r2SCAN+rVV10 predicts that the reaction HfCpCl3 → C5H4Cl3Hf* + H* (by C-H scission; HfCpCl3 = trichloro(cyclopentadienyl)hafnium) at a full inhibitor layer of butanethiol (bound by BuSH → C4H9* + S* + ½ H2; 2.7 per nm²) on bare W(110) (1.48 nm² cell) (remark: not checked against measurements; the inhibitors move aside, over an unknown barrier) has a transition-state energy (relative to the separated reactants) of 0.44 eV, an activation barrier (from the adsorbed state) of 1.21 eV, a shift of the transition-state energy by the inhibitor (inhibited less uninhibited surface, each at its best site) of 3.34 eV and a reaction energy (from the separated reactants to the adsorbed products) of -0.58 eV.
r2SCAN+rVV10 gives the reaction O-H* + MoO2Cl2 → O-MoO2Cl* + HCl at a full inhibitor layer of 1,3-diisopropylimidazol-2-ylidene (bound by IiPr + H* → C9H17N2*; 0.7 per nm²) on a-SiO$_{2}$ with an OH site density of 4.1 sites/nm² (lateral cell area: 1.45 nm²) (remark: not checked against measurements; from a constrained structure, not a true saddle; one patch of a glass that a learned potential made; the slab has a lower form) a transition-state energy (relative to the separated reactants) of -0.70 eV and an activation barrier (from the adsorbed state) of 0.94 eV.
optB88-vdW//r2SCAN+rVV10 gives the reaction W(CO)6 → W(CO)5* + CO at a full inhibitor layer of aniline (bound by aniline + OH* → C6H6N* + H2O; 4.5 per nm²), less one molecule per cell, on amorphous Al2O3 with 7.2 OH per nm² (1.11 nm² cell) (remark: not checked against measurements; from a constrained structure, not a true saddle; one patch of a glass that a learned potential made; the slab has a lower form) a transition-state energy (relative to the separated reactants) of 2.03 eV, an activation barrier (from the adsorbed state) of 2.66 eV and a shift of the transition-state energy by the inhibitor (inhibited less uninhibited surface, each at its best site) of 1.64 eV.
HSE06-D3(BJ)//r2SCAN+rVV10 predicts that the reaction [C5H7O2]* + Mo(MeCp)(CO)2(NO) → [C5H7O2]Mo(MeCp)(CO)(NO)* + CO (Mo(MeCp)(CO)2(NO) = dicarbonyl(methylcyclopentadienyl)(nitrosyl)molybdenum) at a full inhibitor layer of acetylacetone (enol) (bound by Hacac + NH2* → C5H7O2* + NH3; 3.4 per nm²), less one molecule per cell, on amorphous Si$_{3}$N$_{4}$ surface with 4.3 NH$_{2}$ nm⁻² and 4.3 NH nm⁻² (lateral cell area: 1.16 nm²) (remark: not checked against measurements; an unconfirmed saddle; its edge-sharing tetrahedra may be unusually reactive; one patch of a glass that a learned potential made; the slab has a lower form) has a transition-state energy (relative to the separated reactants) of 1.11 eV and an activation barrier (from the adsorbed state) of 1.95 eV.
optB88-vdW//r2SCAN+rVV10 predicts that the reaction [C4H9S]* + RuCpEt(CO)2 → [C4H9S]Ru(C5H5)Et(CO)* + CO (RuCpEt(CO)2 = dicarbonyl(cyclopentadienyl)(ethyl)ruthenium) at a full inhibitor layer of butanethiol (bound by BuSH → C4H9S* + ½ H2; 5.7 per nm²), less one molecule per cell, on clean Ru(0001) (lateral cell area: 1.57 nm²) (remark: not checked against measurements; from a constrained structure, not a true saddle) has a transition-state energy (relative to the separated reactants) of 2.04 eV and an activation barrier (from the adsorbed state) of 2.85 eV.
rev-vdW-DF2//r2SCAN+rVV10 predicts that the reaction [C6H6N]* + HfI4 → I* + [C6H6N]HfI3 at a full inhibitor layer of aniline (bound by aniline + OH* → C6H6N* + H2O; 4.2 per nm²), less one molecule per cell, on amorphous HfO2 with 6.7 OH per nm² (1.19 nm² cell) (remark: not checked against measurements; from a constrained structure, not a true saddle; one patch of a glass that a learned potential made; the constraint may raise the top) has a transition-state energy (relative to the separated reactants) of 0.42 eV and an activation barrier (from the adsorbed state) of 0.96 eV.